DFT results

* Hf2Mo3Si4 (space group P21/c): PET-OMAD-S (machine-learned potential) G_VRH 90.86 GPa, modulus of elasticity (Hill average) 234.2 GPa, ν_VRH 0.289, longitudinal wave velocity of the polycrystalline aggregate 5.769 km/s, polycrystalline transverse sound velocity 3.145 km/s, Θ_D (elastic) 421.5 K
* monoclinic Pb5S2SeTe2 (space group C2/m, no. 12): PET-OMAD-S (machine-learned potential) G_VRH 23.35 GPa, modulus of elasticity (Hill average) 59.97 GPa, ν_VRH 0.284, longitudinal wave velocity of the polycrystalline aggregate 3.081 km/s, polycrystalline transverse sound velocity 1.692 km/s, Θ_D (elastic) 182.4 K
* monoclinic InGa5As3Sb3 (space group Cm, no. 8): PBEsol G_VRH 32.01 GPa, modulus of elasticity (Hill average) 80.80 GPa, ν_VRH 0.262, hardness (Vickers, empirical estimate) 4.834 GPa
* rhombohedral zirconium tantalum selenide Zr2TaSe6 (space group R-3, no. 148): rVV10 G_VRH 24.49 GPa, modulus of elasticity (Hill average) 60.63 GPa, C11 112.5 GPa, C12 26.45 GPa, C13 12.89 GPa, C33 49.08 GPa
* In2Ga3Sb5 (space group I-4m2): PBEsol G_VRH 25.18 GPa, modulus of elasticity (Hill average) 64.17 GPa, C11 84.48 GPa, C12 21.57 GPa, C13 35.69 GPa, C33 71.52 GPa
* monoclinic Ti-Pt-Co-Cu compound Ti2Pt2Co3Cu (space group Pm, no. 6): PET-OMat-S (machine-learned potential) G_VRH 77.29 GPa, modulus of elasticity (Hill average) 202.3 GPa, max. Γ phonon freq. (computed cell) 259.2 cm-1, excess enthalpy over a mechanical mixture of P21/m TiPtCu2 and P21/m TiPtCo2 18.74 meV atom⁻¹, ν_VRH 0.309, longitudinal wave velocity of the polycrystalline aggregate 4.945 km/s
* monoclinic TiSiGe (space group Pm, no. 6): HSE06 G_VRH 101.5 GPa, modulus of elasticity (Hill average) 242.7 GPa, ν_VRH 0.195, longitudinal wave velocity of the polycrystalline aggregate 6.981 km/s, polycrystalline transverse sound velocity 4.295 km/s, Θ_D (elastic) 572.9 K
* tetragonal Ta-Ir-Ni-Zn compound TaIrNiZn (space group I-4m2, no. 119): PET-OMat-S (machine-learned potential) G_VRH 75.42 GPa, modulus of elasticity (Hill average) 203.1 GPa, C11 259.1 GPa, C12 200.2 GPa, C13 184.4 GPa, C33 333.5 GPa